Computed values

[r²SCAN + T-matrix and Boltzmann transport] cubic diamond (C), Li on a lattice site (Li_C), neutral charge state, spin moment 3 μB, defect density 1×10²⁰ cm⁻³ (remark: this method missed its lab check; leaves out scattering by the defect's spin or reorientation; rough, as an atom is too loosely held to be harmonic): lattice thermal conductivity κL at 200 K = 648 W/m-K, lattice thermal conductivity κL at 400 K = 500 W/m-K, lattice thermal conductivity κL at 600 K = 431 W/m-K
[PBEsol (partly with r²SCAN force constants) + T-matrix and Boltzmann transport] zincblende SiC, Si-site Nb (Nb_Si), 1E20 defects/cc, defect charge +1, free-carrier scattering off (remark: the same calculation in r2SCAN missed its lab check on dopants that give free carriers; the defect's scattering is probably a little low; may not be converged in the phonon mesh; from a small supercell, whose images affect the defect strongly): lattice thermal conductivity κL at 200 K = 265 W/m-K, lattice thermal conductivity κL at 400 K = 152 W/m-K, lattice thermal conductivity κL at 600 K = 109 W/m-K
[HSE06 (partly with r²SCAN force constants) + T-matrix and Boltzmann transport] zinc-blende GeSi in F-43m, Se on Ge's site, ordered model, charge +2, no free-carrier scattering, 1e20 defects/cm³ (remark: the same calculation in r2SCAN missed its lab check on dopants that give free carriers; from a small supercell, whose images affect the defect strongly; the real, disordered material conducts heat much less well): lattice thermal conductivity κL at 200 K = 144 W/m-K, lattice thermal conductivity κL at 400 K = 77.9 W/m-K, lattice thermal conductivity κL at 600 K = 53.8 W/m-K
[r²SCAN + T-matrix and Boltzmann transport] Si, As interstitial (Asᵢ), 1E20 defects/cc, defect charge +1, free-carrier scattering off (remark: this method missed its lab check on dopants that give free carriers): lattice thermal conductivity κL at 200 K = 79.2 W/m-K, lattice thermal conductivity κL at 400 K = 46.3 W/m-K, lattice thermal conductivity κL at 600 K = 34.1 W/m-K
[HSE06 (partly with r²SCAN force constants) + T-matrix and Boltzmann transport] AlAs, Al-site Zn (Zn_Al), 1E20 defects/cc, defect charge -1, free-carrier scattering off (remark: the same calculation in r2SCAN missed its lab check on dopants that give free carriers; the defect's scattering is probably a little low): lattice thermal conductivity κL at 200 K = 69.8 W/m-K, lattice thermal conductivity κL at 400 K = 38.4 W/m-K, lattice thermal conductivity κL at 600 K = 26.7 W/m-K
[HSE06 (partly with r²SCAN force constants) + T-matrix and Boltzmann transport] cubic BAs in F-43m, interstitial Na, charge +1, no free-carrier scattering, 1e20 defects/cm³ (remark: the same calculation in r2SCAN missed its lab check on dopants that give free carriers): lattice thermal conductivity κL at 200 K = 270 W/m-K, lattice thermal conductivity κL at 400 K = 152 W/m-K, lattice thermal conductivity κL at 600 K = 118 W/m-K
[HSE06 (partly with r²SCAN force constants) + T-matrix and Boltzmann transport] alpha-Al₂O₃ in #167, Al-site Be (Be_Al), off-centre Be configuration, q = -1, n_def = 1 × 10^20 cm^-3, phonon–electron scattering omitted, directional avg. (remark: the same calculation in r2SCAN missed its lab check on dopants that give free carriers; the defect's scattering is probably a little low): lattice thermal conductivity κL at 200 K = 58.7 W/m-K, lattice thermal conductivity κL at 400 K = 23.3 W/m-K, lattice thermal conductivity κL at 600 K = 15.3 W/m-K
[HSE06 (partly with r²SCAN force constants) + T-matrix and Boltzmann transport] rutile SnO₂ in #136, Sn-site Au (Au_Sn), charge state +1, free-carrier scattering neglected, defect concentration 1 × 10²⁰ cm⁻³, directionally averaged (remark: the same calculation in r2SCAN missed its lab check on dopants that give free carriers; the defect's scattering is probably a little low): lattice thermal conductivity κL at 200 K = 63.5 W/m-K, lattice thermal conductivity κL at 400 K = 29.9 W/m-K, lattice thermal conductivity κL at 600 K = 19.5 W/m-K
[r²SCAN + T-matrix and Boltzmann transport] Ge, S on a lattice site (S_Ge), q = +1, 1 unpaired spin, defect density 1e20 cm⁻³, without phonon-carrier scattering (remark: this method missed its lab check on dopants that give free carriers; leaves out scattering by the defect's spin or reorientation; sensitive to a small gap between the defect's levels): lattice thermal conductivity κL at 200 K = 42.0 W/m-K, lattice thermal conductivity κL at 400 K = 25.4 W/m-K, lattice thermal conductivity κL at 600 K = 18.3 W/m-K
[r²SCAN + T-matrix and Boltzmann transport] ZnO, Zn-site Sb (Sb_Zn), charge state +1, free-carrier scattering neglected, defect concentration 1 × 10²⁰ cm⁻³, directionally averaged (remark: this method missed its lab check on dopants that give free carriers; the defect's scattering is probably a little low): lattice thermal conductivity κL at 200 K = 29.0 W/m-K, lattice thermal conductivity κL at 400 K = 17.8 W/m-K, lattice thermal conductivity κL at 600 K = 12.5 W/m-K
[r²SCAN + T-matrix and Boltzmann transport] zinc-blende GaP in F-43m, Zr on Ga's site, charge +1, no free-carrier scattering, 1e20 defects/cm³ (remark: this method missed its lab check on dopants that give free carriers; the defect's scattering is probably a little low): lattice thermal conductivity κL at 200 K = 55.0 W/m-K, lattice thermal conductivity κL at 400 K = 30.4 W/m-K, lattice thermal conductivity κL at 600 K = 21.8 W/m-K
[PBEsol (partly with r²SCAN force constants) + T-matrix and Boltzmann transport] MgO, O-site C (C_O), q = +4, C relaxed into a vacancy–C_i-like complex, phonon–electron scattering omitted, n_def = 1 × 10^20 cm^-3 (remark: the same calculation in r2SCAN missed its lab check on dopants that give free carriers; the defect's scattering is probably a little low): lattice thermal conductivity κL at 200 K = 43.4 W/m-K, lattice thermal conductivity κL at 400 K = 25.5 W/m-K, lattice thermal conductivity κL at 600 K = 18.0 W/m-K
[PBEsol (partly with r²SCAN force constants) + T-matrix and Boltzmann transport] zinc-blende InAs in F-43m, Ga on In's site, neutral, 1e20 defects/cm³ (remark: the same calculation in r2SCAN missed its lab check; the host's gap nearly or wholly closes in this functional): lattice thermal conductivity κL at 200 K = 26.5 W/m-K, lattice thermal conductivity κL at 400 K = 12.2 W/m-K, lattice thermal conductivity κL at 600 K = 7.53 W/m-K
[HSE06 (partly with r²SCAN force constants) + T-matrix and Boltzmann transport] bixbyite In2O3 in Ia-3, Y on In's site, C2-symmetric In site, neutral, 1e20 defects/cm³ (remark: the same calculation in r2SCAN missed its lab check): lattice thermal conductivity κL at 200 K = 21.6 W/m-K, lattice thermal conductivity κL at 400 K = 9.16 W/m-K, lattice thermal conductivity κL at 600 K = 6.14 W/m-K
[HSE06 (partly with r²SCAN force constants) + T-matrix and Boltzmann transport] zinc-blende InP in F-43m, Be on In's site, charge -1, no free-carrier scattering, 1e20 defects/cm³ (remark: the same calculation in r2SCAN missed its lab check on dopants that give free carriers; the defect's scattering is probably a little low): lattice thermal conductivity κL at 200 K = 45.9 W/m-K, lattice thermal conductivity κL at 400 K = 26.3 W/m-K, lattice thermal conductivity κL at 600 K = 18.2 W/m-K
[HSE06 (partly with r²SCAN force constants) + T-matrix and Boltzmann transport] α-Ga₂O₃ in #167, Ga-site Al (Al_Ga), defect charge q = 0, n_def = 1 × 10^20 cm^-3, orientation-averaged (remark: the same calculation in r2SCAN missed its lab check): lattice thermal conductivity κL at 200 K = 24.0 W/m-K, lattice thermal conductivity κL at 400 K = 10.4 W/m-K, lattice thermal conductivity κL at 600 K = 6.82 W/m-K
[HSE06 (partly with r²SCAN force constants) + T-matrix and Boltzmann transport] GaN, N-site S (S_N), charge state +1, free-carrier scattering neglected, defect concentration 1 × 10²⁰ cm⁻³, directionally averaged (remark: the same calculation in r2SCAN missed its lab check on dopants that give free carriers; the defect's scattering is probably a little low): lattice thermal conductivity κL at 200 K = 254 W/m-K, lattice thermal conductivity κL at 400 K = 121 W/m-K, lattice thermal conductivity κL at 600 K = 81.2 W/m-K
[r²SCAN + T-matrix and Boltzmann transport] AlN, Al-site Ru (Ru_Al), charge state +1, free-carrier scattering neglected, defect concentration 1 × 10²⁰ cm⁻³, directionally averaged (remark: this method missed its lab check on dopants that give free carriers; the defect's scattering is probably a little low): lattice thermal conductivity κL at 200 K = 178 W/m-K, lattice thermal conductivity κL at 400 K = 105 W/m-K, lattice thermal conductivity κL at 600 K = 76.0 W/m-K
[r²SCAN + T-matrix and Boltzmann transport] ZnInGaO₄ in #160, Ga-site B (B_Ga), ordered approximant, charge state q = +2, with B off-centering, 1 x 10^20 defects per cm³, electron–phonon scattering not included, orientational average (remark: this method missed its lab check on dopants that give free carriers; the defect's scattering is probably a little low; the real, disordered material conducts heat much less well): lattice thermal conductivity κL at 200 K = 24.4 W/m-K, lattice thermal conductivity κL at 400 K = 12.5 W/m-K, lattice thermal conductivity κL at 600 K = 8.65 W/m-K
[PBEsol (partly with r²SCAN force constants) + T-matrix and Boltzmann transport] BN in F-43m, interstitial Fe, charge +2, no free-carrier scattering, 1e20 defects/cm³ (remark: the same calculation in r2SCAN missed its lab check on dopants that give free carriers; the defect's scattering is probably a little low; from a small supercell, whose images affect the defect strongly; rough, as an atom is too loosely held to be harmonic): lattice thermal conductivity κL at 200 K = 147 W/m-K, lattice thermal conductivity κL at 400 K = 178 W/m-K, lattice thermal conductivity κL at 600 K = 177 W/m-K
[HSE06 (partly with r²SCAN force constants) + T-matrix and Boltzmann transport] monoclinic HfO2 in P21/c, Y on Hf's site, charge -1, no free-carrier scattering, 1e20 defects/cm³, averaged over directions (remark: the same calculation in r2SCAN missed its lab check on dopants that give free carriers; the defect's scattering is probably a little low; the host's anharmonic force constants fit less well than usual): lattice thermal conductivity κL at 200 K = 19.4 W/m-K, lattice thermal conductivity κL at 400 K = 9.10 W/m-K, lattice thermal conductivity κL at 600 K = 6.16 W/m-K
[PBEsol (partly with r²SCAN force constants) + T-matrix and Boltzmann transport] β-Si3N4 in P63/m, Ta on Si's site, charge +1, no free-carrier scattering, 1e20 defects/cm³, averaged over directions (remark: the same calculation in r2SCAN missed its lab check on dopants that give free carriers; the defect's scattering is probably a little low; this method makes the pure crystal's conductivity far too high): lattice thermal conductivity κL at 200 K = 62.0 W/m-K, lattice thermal conductivity κL at 400 K = 42.7 W/m-K, lattice thermal conductivity κL at 600 K = 32.4 W/m-K
[PBEsol (partly with r²SCAN force constants) + T-matrix and Boltzmann transport] zincblende AlP, Al-site Sn (Sn_Al), 1E20 defects/cc, defect charge +1, free-carrier scattering off (remark: the same calculation in r2SCAN missed its lab check on dopants that give free carriers; the defect's scattering is probably a little low): lattice thermal conductivity κL at 200 K = 55.4 W/m-K, lattice thermal conductivity κL at 400 K = 30.5 W/m-K, lattice thermal conductivity κL at 600 K = 21.2 W/m-K
[PBEsol (partly with r²SCAN force constants) + T-matrix and Boltzmann transport] AlSb, Al-site Mg (Mg_Al), 1E20 defects/cc, defect charge -1, free-carrier scattering off (remark: the same calculation in r2SCAN missed its lab check on dopants that give free carriers; the defect's scattering is probably a little low): lattice thermal conductivity κL at 200 K = 38.0 W/m-K, lattice thermal conductivity κL at 400 K = 19.9 W/m-K, lattice thermal conductivity κL at 600 K = 13.3 W/m-K
[PBEsol (partly with r²SCAN force constants) + T-matrix and Boltzmann transport] GaAs, Ga-site Ti (Ti_Ga), 1E20 defects/cc, defect charge +1, free-carrier scattering off (remark: the same calculation in r2SCAN missed its lab check on dopants that give free carriers; the defect's scattering is probably a little low; from a small supercell, whose images affect the defect strongly): lattice thermal conductivity κL at 200 K = 30.6 W/m-K, lattice thermal conductivity κL at 400 K = 17.1 W/m-K, lattice thermal conductivity κL at 600 K = 11.9 W/m-K
[HSE06 (partly with r²SCAN force constants) + Boltzmann transport (3- and 4-phonon and isotope scattering)] monoclinic ZrO2 in P21/c, averaged over directions (remark: not checked against measurements; the host's anharmonic force constants fit less well than usual): lattice thermal conductivity κL at 200 K = 18.4 W/m-K, lattice thermal conductivity κL at 300 K = 11.1 W/m-K, lattice thermal conductivity κL at 400 K = 8.18 W/m-K, lattice thermal conductivity κL at 600 K = 5.59 W/m-K; vs observed: thermal conductivity 7.1 W/(m K) (monoclinic, ceramic, 298 K)